- Rb2MnP2S6 (P21/c): r²SCAN+rVV10 shifted to the HSE06 gap refractive index n for 589 nm light polarised almost normal to the a–b plane 2.05, nb(589 nm) 2.12, refractive index at 589 nm in a direction 9° from the a axis 2.27
- C14H10N2O4PtS4 (P-1): r²SCAN+rVV10 shifted to the HSE06 gap index of refraction at 589 nm for light polarized 49° from the c-axis 1.71, principal refractive index at 589 nm (31° from b) 2.16, index of refraction at 589 nm for light polarized 57° from the c-axis 2.81
- r-BN (R3m): r²SCAN+rVV10 shifted to the HSE06 gap ordinary index no at 589 nm (E ⊥ c) 2.10, index of refraction along c at a wavelength of 589 nm 1.70 [experiment: BN (hexagonal (h-BN), P63/mmc): refractive index = 2.1 (in the basal plane); BN (phase not stated): refractive index = 2.05 (along c, at 540-3540 GHz)]
- Li2BaHfCl8 (C2/m): r²SCAN+rVV10 shifted to the HSE06 gap nb(589 nm) 1.76, refractive index n for 589 nm light polarised almost normal to the a–b plane 1.78, refractive index at 589 nm in a direction 5° from the a axis 1.81